Simulation summary

Within r2SCAN, Cu3In2GaSe6(001) (space group C2, #5) (CuInSe2 termination above CuSe and, on the other side, CuSe termination above Ga) is found to have a mean surface energy of 0.41 J/m² and a mean tensile surface stress averaged over directions of 0.3 N/m.

Within r2SCAN, the (0001) surface of Ho2In (space group P63/mmc) (ending in HoIn over Ho) is found to have a work function of 3.59 eV.

Within HSE06, La3NbO7(011) (space group C2221, #20) (O termination above O and O, from the bulk band edges) is found to have an ionization potential of 6.68 eV.

The (100) surface of MgPdAgGa (space group F-43m) (ending in half a plane of PdAg over MgGa) was studied in r2SCAN, where its outer atoms move out from slab middle (Pd) equals -0.30 Å and its outer atoms move out from slab middle (Ag) equals -0.14 Å.

Within HSE06, a Zn_Li center in Li2MgBr4 (space group Cmmm, #65) is found to have a transition level above valence band (+1/0) of 3.94 eV, a transition level below conduction band (+1/0) of 1.87 eV, a transition level above valence band (0/-1) of 4.24 eV and a transition level below conduction band (0/-1) of 1.57 eV.

A Zr_Si-F_i pair in quartz (SiO2) (space group P3221, #154) was studied in r2SCAN (remark: Zr_Si–F_i(+1) can rearrange into a lower defect; Zr_Si–F_i can rearrange into a lower defect; the host may rearrange around Zr_Si–F_i(+1); F_i(+1) can rearrange into a lower defect; F_i can rearrange into a lower defect), where its binding energy (positive if they attract) (Zr_Si(0) + F_i(+1) → Zr_Si–F_i(+1)) equals 0.81 eV.

An Y_Zr-Y_Zr pair in ordered Hf0.5Zr0.5O2 (space group Pc, #7) (an ordered alloy) was studied in HSE06, where its transition level above valence band (0/-2) equals 1.04 eV and its transition level below conduction band (0/-2) equals 4.54 eV.

Within r²SCAN with HSE06 band edges, a N_O center in SrSeO3 (space group P21/m, #11) (site 2e at 0.83 0.25 0.89) is found to have a zero phonon line (electron capture at charge 0) of 3.10 eV, a relaxation energy (electron capture at charge 0) of 0.92 eV, a mean phonon energy (electron capture at charge 0) of 52 meV, a lower bound on the Huang Rhys factor (electron capture at charge 0) of 17.8, a classical barrier to nonradiative capture (electron capture at charge 0) of 1.30 eV and an emission peak if radiative (electron capture at charge 0) of 2.18 eV.

Ga on S's site in AgGaS2 (space group Pna21) (site 4a at 0.1 0.14 0.61) was studied in r²SCAN with HSE06 band edges (remark: further charges may be stable), where its zero phonon line (hole capture at charge 0) equals 1.31 eV, its relaxation energy (hole capture at charge 0) equals 0.30 eV, its mean phonon energy (hole capture at charge 0) equals 23 meV, its lower bound on the Huang Rhys factor (hole capture at charge 0) equals 13.0, its classical barrier to nonradiative capture (hole capture at charge 0) equals 0.84 eV and its emission peak if radiative (hole capture at charge 0) equals 1.01 eV.

A Mn_Li center in Li2B6O9F2 (space group Cc, #9) (site 4a at 0 0.04 0, in the growth that favours it most) was studied in r²SCAN with HSE06 band edges, where its formation energy with Fermi level at valence band top (charge +2) equals -4.42 eV, its formation energy with Fermi level at valence band top (charge +1) equals -3.81 eV, its formation energy with Fermi level at valence band top (charge 0) equals 2.03 eV, its formation energy with Fermi level at valence band top (charge -1) equals 7.57 eV, its formation energy with Fermi level at valence band top (charge -2) equals 15.32 eV and its formation energy with Fermi level at valence band top (charge -3) equals 22.67 eV.

Interstitial Ca in Ba3CaSi2 (space group Ibam) (in the growth that favours it most) was studied in r²SCAN with HSE06 band edges (remark: further charges may be stable), where its formation energy with Fermi level in mid gap equals 0.74 eV.

An Ag_Mg center in Ag2MgGeS4 (space group I-4, #82) (in the growth that favours it most) was studied in r²SCAN with HSE06 band edges (remark: further charges may be stable), where its formation energy with Fermi level in mid gap equals 0.10 eV.

The (001) surface of Nd3Si2S8Br (space group C2/c) (ending in Si over S, from the bulk band edges) was studied in HSE06 (remark: 4f levels left out), where its electron affinity equals 3.11 eV.

AgGaSeS(110) (space group I212121, #24) (Se termination above AgGa, from the bulk band edges) was studied in HSE06, where its ionization potential equals 6.29 eV.

alpha-FeSO4(110) (space group Cmcm, #63) (half a layer of Fe termination above O) was studied in r²SCAN+U, where its tensile surface stress averaged over directions equals -1.4 N/m.

Within HSE06, a V_N center in Na4CdU3N8 (space group R-3m, #166) (site 18h at 0.15 0.85 0.1) is found to have a transition level above valence band (+3/+2) of 0.51 eV, a transition level below conduction band (+3/+2) of 1.77 eV, a transition level above valence band (+2/+1) of 1.08 eV, a transition level below conduction band (+2/+1) of 1.19 eV, a transition level above valence band (+1/0) of 1.17 eV and a transition level below conduction band (+1/0) of 1.10 eV.

Within r2SCAN, the (103) surface of Sr2Ag2NiO2Se2 (space group I4/mmm) (ending in NiO over SrAg, from the bulk band edges) is found to have an electron affinity of 3.81 eV.

Within r²SCAN with HSE06 band edges, a Se_P center in IrSbP (space group P21/c, #14) (remark: further charges may be stable) is found to have a zero phonon line (hole capture at charge -1) of 0.98 eV, a relaxation energy (hole capture at charge -1) of 0.32 eV, a mean phonon energy (hole capture at charge -1) of 22 meV, a lower bound on the Huang Rhys factor (hole capture at charge -1) of 14.4, a classical barrier to nonradiative capture (hole capture at charge -1) of 0.34 eV and an emission peak if radiative (hole capture at charge -1) of 0.66 eV.

MgCd7Te8 (space group F-43m) was studied in r²SCAN+rVV10 with HSE06 band edges, where its p type limit above valence band equals -0.04 eV and its n type limit below conduction band equals -0.19 eV.

Within r²SCAN with HSE06 band edges, a V_O center in Ba2AlNbO6 (space group Fm-3m, #225) is found to have a unpaired electrons (charge +2) of 0.00, a unpaired electrons (charge +1) of 1, a unpaired electrons (charge 0) of 2 and a unpaired electrons (charge -1) of 1.

A substitutionally disordered alloy of Nb1.75Mo0.25O5 (space group C2/c, #15) was studied in HSE06, where its calculated band gap equals 1.87 eV.

Within HSE06, Ba2LaTaO6(111) (space group C2/m, #12) (O termination above O and O, from the bulk band edges) is found to have an ionization potential of 6.29 eV.

Within r²SCAN with HSE06 band edges, a V_Ga center in ordered Ga0.875Al0.125P (space group F-43m, #216) (site 4a at 0 0 0, in the growth that favours it most) (remark: further charges may be stable) is found to have a formation energy with Fermi level in mid gap of 2.99 eV.

Within r²SCAN with HSE06 band edges, Se vacancy in Hf2N2Se (space group P63/mmc) (remark: further charges may be stable) is found to have an emission width at 300 K (hole capture at charge +1) of 0.37 eV.